First-principles data

We ran hybrid DFT (HSE06) on a Ti_i center in monoclinic HfO2 (P21/c) and found that its closest titanium–oxygen distance, charge state +4 is 1.81 Å, its closest titanium–oxygen distance, charge state +3 is 1.89 Å, its closest titanium–oxygen distance, charge state +2 is 1.92 Å, its closest titanium–oxygen distance, charge state +1 is 2.02 Å, its closest titanium–oxygen distance, charge state 0 is 2.04 Å and its closest titanium–oxygen distance, charge state -1 is 2.05 Å.